First-principles data

monoclinic Sc5AsSe5 [C2/m, no. 12] by DFT (r2SCAN) → volume per atom 21.9 Å3/atom